Calculated properties

r²SCAN+rVV10 with HSE06 band edges gives a F-43m SiGe(110)/P213 ruthenium monosilicide (110) junction a valence band offset (SiGe relative to RuSi) of 0.00429 eV and a conduction band offset (SiGe relative to RuSi) of 0.316 eV.
r²SCAN+rVV10 predicts that F-43m zinc selenide (110) grown on Pnma copper antimony disulfide (001) has a work of separation of 0.264 J/m^2, a shortest distance across the interface of 2.54 Å and an interface dipole (ID) of -0.365 eV.
r²SCAN+rVV10 with HSE06 band edges predicts that the niobium(110)/zirconia(001) (baddeleyite structure) interface has an electron barrier height of 1.03 eV.
DFT (r2SCAN) gives a Pt3Au gate electrode on amorphous silica (remark: a learned potential made the glass) a metal gate effective work function of 5.11 eV, a work function of the separated electrode of 5.41 eV and a work of separation with slabs frozen at the interface geometry of 0.333 J/m^2.
r²SCAN+rVV10 predicts that P-3m1 titanium diselenide (0001) grown on Pmmn Ag3Sn(100) has a work of separation of 0.714 J/m^2, a shortest distance across the interface of 2.81 Å and a contact potential difference of 0.894 eV.
r²SCAN+rVV10 gives vanadium nitride (100)/single-layer germanium monosulfide an unrelaxed interfacial cleavage energy of 0.883 J/m^2, a vertical separation d_z at the interface of 2.61 Å, a WF of the contact of 3.77 eV and an E_vac(with sheet) − E_vac(without sheet) of -0.0656 eV.
r²SCAN+rVV10 with HSE06 band edges gives the Fm-3m titanium carbide (100)/Fm-3m sodium bromide (100) contact (remark: this method failed a lab check: a barrier's change between two metals on one substrate) an electron barrier height of 2.31 eV and a hole barrier height of 3.03 eV.
r²SCAN+rVV10 predicts that P63mc zinc oxide (10-10) grown on I41/amd terbium vanadate (110) has a work of separation of 1.01 J/m^2, a shortest distance across the interface of 1.99 Å and an interface dipole (ID) of -0.776 eV.
r²SCAN+rVV10 gives Fm-3m barium sulfide (100) grown on Fm-3m lithium fluoride (100) a work of separation of 0.355 J/m^2, a shortest distance across the interface of 2.56 Å and an interface dipole (ID) of 0.212 eV.
r²SCAN+rVV10 with HSE06 band edges gives the Fd-3m MgCu2(100)/Fm-3m magnesium oxide (100) contact (remark: this method failed a lab check: a barrier's change between two metals on one substrate) an electron barrier height of 2.82 eV and a hole barrier height of 3.87 eV.
DFT (r2SCAN) predicts that the (1 0 2) face of monoclinic NbW9 in P2/m, No. 10 has a surface energy of 3.62 J/m^2.
r²SCAN with HSE06 band edges gives zinc/boron arsenide (001) (remark: this method failed a lab check: a barrier's change between two contacts on one III–V crystal; this method failed a lab check: a barrier's change between two nitrides or other such compounds on Si or Ge) an electron barrier height of 1.36 eV and a hole barrier height of 0.398 eV.
r²SCAN+rVV10 gives Fm-3m platinum(100) grown on Fm-3m strontium sulfide (100) (remark: this method failed a lab check: work of separation) a work of separation of 1.73 J/m^2.
r²SCAN+rVV10 gives hexagonal Hf3B2N2 in P63/mmc, No. 194 (partner: Cu(111), face: (0 0 1)) a DFT (r2SCAN+rVV10) work of adhesion to the copper (111) surface of 4.33 J/m^2 and a W_ad/W_coh with Cu(111) (r²SCAN+rVV10) of 1.16.
an estimate of the branch point (r²SCAN) gives triclinic InGa3O6 in P-1, No. 2 a charge neutrality level above the VBM of 3.05 eV.
r²SCAN+rVV10 predicts that F-43m indium antimonide (100) grown on Aea2 Si2CN4(100) has a work of separation of 0.718 J/m^2, a shortest distance across the interface of 2.09 Å and an interface dipole (ID) of -1.09 eV.